DFT results

Crystal  Symmetry  Case  Method  Remark  Result
ZrTa₂S₂Se₄  P3m1, #156  -  optB88-vdW  doubtful: it includes the strain energy of another functional's geometry  E_form -1.12 eV per atom
Sc₃Hf₂TaCo₆  Cmmm, #65  -  r2SCAN  -  bulk modulus B 135 GPa
Cs₂CaCd₂S₄  C2/m, #12  -  PET-OMAD-S (machine-learned potential)  without LO-TO splitting  highest optical phonon frequency at Γ 291 cm⁻¹
Sc3Ru2Ga  P4/mmm  +1% biaxial strain in the (001) plane  r²SCAN+D3(BJ)-ATM  -  volume per atom 17.1 A^3/atom
W₄Mo₃  R3̄m, #166  -  r²SCAN+rVV10  -  electronic density of states near the Fermi level (within about 0.2 eV) 0.461 states/eV per atom
cadmium pyroarsenate  P1̄, #2  -  PBEsol  -  longitudinal acoustic velocity (polycrystalline average) 5.002 km/s; vt (polycrystal) 2.402 km/s; Debye temperature (elastic) 334.9 K
Pb₃SnSe₄  Cmmm, #65  -  MACE-MPA-0 (machine-learned potential)  -  volume per atom 29.6 A^3/atom
Cd₃Sn₂SeTe₄  Imm2, #44  -  PBEsol  -  volume per atom 27.6 A^3/atom